formula	symmetry	functional	formation energy per atom [eV per atom]	observed
ZnGa2SiS6	C2, No. 5	r²SCAN+rVV10	-0.8	-
ReFeNi2	Cmcm, No. 63	r²SCAN	0.1	-
orthorhombic LuNiO3	-	r²SCAN+U	-2.5	-
MnPdF6	R-3, No. 148	r²SCAN+U	-2.1	-
NaZnAl2N3	Pbam, No. 55	r²SCAN	-0.9	-
Pd2TiO6	P2/m, No. 10	r²SCANh	-1.4	-
ScHf(CN2)2N	C2	HSE06+D3	-0.9	-
LaVS4	P1, No. 1	r²SCAN+rVV10	-1.5	-
Pd2HfO5	P2/m, No. 10	r²SCAN	-1.6	-
GaSi2	P-3m1, No. 164	r²SCAN	0.2	-
TiNi5Ge	I4/mmm, No. 139	r²SCAN	-0.4	-
beta-MnB	-	r²SCAN	-0.5	formation enthalpy = -75.3 kJ/mol (298 K)